DFT results

Q: What does rev-vdW-DF2 give for NH3 adsorbed on Ru(10-15) precovered with 1.2 dmpd per nm² (1.69 nm² cell, dmpd: 2,4-dimethylpentadienyl) (remark: this method missed its lab check on clean surfaces; the clean surface's cell may differ in width)?
A: The adsorption energy penalty vs. the clean surface (positive = weaker binding) is 0.14 eV.

Task: estimate the RPBE//rev-vdW-DF2 result for MoO2(acac)2 adsorbed on Mo(110) precovered with 9.1 CO per nm² (1.75 nm² cell, acac: acetylacetonate) (remark: the same calculation in rev-vdW-DF2 missed its lab check on clean surfaces; an adsorbed state may be short-lived).
Answer: adsorption energy penalty vs. the clean surface (positive = weaker binding) 3.18 eV

Q: What does optB88-vdW//rev-vdW-DF2 give for Rh(acac)(CO)2 coadsorbed with preadsorbed B (11.2 per nm²) on Rh(211) (1.78 nm² cell, acac: acetylacetonate) (remark: the same calculation in rev-vdW-DF2 missed its lab check on clean surfaces; the surface itself rearranges; an adsorbed state may be short-lived; it binds differently on the clean surface)?
A: The adsorption energy penalty vs. the clean surface (positive = weaker binding) is 0.71 eV.